* Ti6C2O [P4_2/mnm, No. 136], B dopant on a C site (BC), dopant: B, 12.5%: DFT-PBEsol density of states within about 0.4 eV of the Fermi level 0.592 states/eV per atom
* NaIrPb2O6 [R3, No. 146]: optB86b-vdW density of states within about 0.4 eV of the Fermi level 0.395 states/eV per atom
* Sn3Si5C6Ge2 [P1, No. 1], Pb dopant on a Si site (PbSi) (site 5 of 5), 1 out of 10: DFT (r2SCAN) (remark: doubtful: the cells may differ in a second way, such as a distortion that only some of them made, so their differences needn't come from the stated change) density of states within about 0.4 eV of the Fermi level 0.103 states/eV per atom
* Mn6Fe6Co2Ni [Cm]: DFT (r2SCAN) density of states within about 0.4 eV of the Fermi level 1.431 states/eV per atom, energy of mixing from Mn2Fe2Ni and Mn2Fe2Co in the R3m structure 3.413 meV/atom
* GdFeO3-type LaTiO3: r2SCAN+D3(BJ)-ATM density of states within about 0.4 eV of the Fermi level 0.478 states/eV per atom
* TaS5 [P2_1/m, No. 11]: DFT (r2SCAN) density of states within about 0.4 eV of the Fermi level 0.260 states/eV per atom
* Co2ZnGe [P4/mmm, No. 123], Cu dopant on a Co site (CuCo), 1 out of 16: BEEF-vdW (remark: doubtful: the cells may be in different spin or electronic states, so their differences needn't come from the stated change) density of states within about 0.4 eV of the Fermi level 0.577 states/eV per atom
* Sc5C [C2/m, No. 12]: DFT (r2SCAN) density of states within about 0.4 eV of the Fermi level 1.177 states/eV per atom
* LaZnIn [P31m, No. 157], Cd dopant on a Zn site (CdZn) (next to 3 In and 6 La), 1 out of 9: DFT (r2SCAN) density of states within about 0.4 eV of the Fermi level 0.630 states/eV per atom
* Pt9Zn2In [P4/mmm, No. 123], neutral Pt vacancy (VPt) (site 2 of 4), 24-atom supercell: hybrid DFT (HSE06) density of states within about 0.4 eV of the Fermi level 0.578 states/eV per atom
* Zr2NiGe2 [C2/m, No. 12], Co dopant on a Ni site (CoNi), 1 out of 6: DFT-PBEsol density of states within about 0.4 eV of the Fermi level 0.532 states/eV per atom
* Nb3Pd [Pm-3n, No. 223]: mBEEF density of states within about 0.4 eV of the Fermi level 1.075 states/eV per atom
* Pd8As2P [C2/m, No. 12]: optB88-vdW density of states within about 0.4 eV of the Fermi level 0.361 states/eV per atom
* Hf2ZrC2N [P3m1], B substituting for C (next to 6 Hf), 25% B: hybrid DFT (HSE06) density of states within about 0.4 eV of the Fermi level 0.193 states/eV per atom
* TaTi3C4 [Cmmm], neutral Ti vacancy (site 1 of 2), 32-atom cell: DFT (r2SCAN) density of states within about 0.4 eV of the Fermi level 0.236 states/eV per atom
* YPt2Cu [I4/mmm, No. 139]: HISS density of states within about 0.4 eV of the Fermi level 0.256 states/eV per atom
* Sr5Ga2Sn [Fmmm, No. 69]: DFT-PBEsol density of states within about 0.4 eV of the Fermi level 0.828 states/eV per atom
* IrGaO4 [I4_1md, No. 109], C dopant on an O site (CO) (next to 2 Ga and 1 Ir), dopant: C, 3.12%: DFT (r2SCAN) density of states within about 0.4 eV of the Fermi level 0.349 states/eV per atom
* B1 HfN, Mn dopant on a Hf site (MnHf), dopant: Mn, 3.7%: DFT (r2SCAN) (remark: doubtful: the run may have ended in a false, metastable or unconverged electronic or spin state) density of states within about 0.4 eV of the Fermi level 0.276 states/eV per atom, net spin moment of the cell 0.001 μB, largest spin moment on one atom 0.001 μB
* CaMgGa2 [P4/mmm, No. 123], Pb dopant on a Ga site (PbGa), 1 out of 16: hybrid DFT (HSE06) density of states within about 0.4 eV of the Fermi level 0.300 states/eV per atom
* BaCu2P2 [Cmme, No. 67], Te dopant on a P site (TeP) (4-fold site), 1 out of 12: DFT (r2SCAN) density of states within about 0.4 eV of the Fermi level 0.351 states/eV per atom
* HfCoSi [Pnma, No. 62], Mo dopant on a Co site (MoCo), 1 out of 8: r2SCAN+rVV10 density of states within about 0.4 eV of the Fermi level 0.615 states/eV per atom
* VRh2Ga [P4/mmm, No. 123], neutral Ga on the Rh site (Ga_Rh), 32-atom supercell: r2SCAN+SOC density of states within about 0.4 eV of the Fermi level 0.599 states/eV per atom
* Ni4AuIn [F-43m, No. 216], neutral Ni vacancy (VNi), 24-atom supercell: hybrid DFT (HSE06) density of states within about 0.4 eV of the Fermi level 0.322 states/eV per atom, largest spin moment on one atom 0.713 μB
* L21 TiCu2Al, W dopant on a Cu site (WCu), 1 out of 16: DFT-PBEsol density of states within about 0.4 eV of the Fermi level 0.456 states/eV per atom
* Ta2Mo3 [I4/mmm, No. 139], Re dopant on a Mo site (ReMo) (14-fold site), 1 out of 15: AM05 density of states within about 0.4 eV of the Fermi level 0.511 states/eV per atom
* MnGe2 [I4/mcm, No. 140]: r2SCAN+rVV10 density of states within about 0.4 eV of the Fermi level 0.447 states/eV per atom, spin polarisation near the Fermi level -15.68 %, largest spin moment on one atom 2.505 μB
* L12 PtNi3 [Pm-3m], Pd substituting for Ni, 1 in 24: hybrid DFT (HSE06) (remark: doubtful: the cell isn't fully relaxed) density of states within about 0.4 eV of the Fermi level 0.307 states/eV per atom, spin polarisation near the Fermi level -49.45 %, net spin moment of the cell 27.23 μB, largest spin moment on one atom 1.266 μB
* MnFeCo2 [P4/mmm, No. 123]: DFT-PBEsol density of states within about 0.4 eV of the Fermi level 0.679 states/eV per atom, spin polarisation near the Fermi level 30.65 %, largest spin moment on one atom 2.840 μB
* Rh3Sn7 [Im-3m, No. 229]: optB88-vdW density of states within about 0.4 eV of the Fermi level 0.418 states/eV per atom
* HfPd9Bi2 [P4/mmm], neutral N interstitial, 24-atom cell: DFT (r2SCAN) density of states within about 0.4 eV of the Fermi level 0.450 states/eV per atom
* Au2CuSn4 [C2/m, No. 12], neutral native Sn interstitial (Sn_i), 28-atom supercell: r2SCAN+SOC density of states within about 0.4 eV of the Fermi level 0.364 states/eV per atom